First-principles data

At the r2SCAN level, a potassium interstitial in calcium difluoride (Fm3̄m, cubic) shows a potassium Bader net charge at a total defect charge of +1 of 0.81 e.
According to r2SCAN, a substitutional potassium impurity at the lanthanum site in hexagonal lanthanum(III) oxide (P3̄m1, trigonal) has a potassium Bader net charge at a total defect charge of 0 of 0.80 e and a potassium Bader net charge at a total defect charge of -2 of 0.80 e.
At the r2SCAN level, K on Ga's site in luzonite Ga3AlAs4 (P-43m) (an ordered alloy) (remark: this charge state isn't settled) shows a potassium Bader net charge at a total defect charge of +1 of 0.75 e.
According to r2SCAN+rVV10, a potassium interstitial in orthorhombic antimony(III) selenide (Pnma, orthorhombic) has a potassium Bader net charge at a total defect charge of +1 of 0.73 e.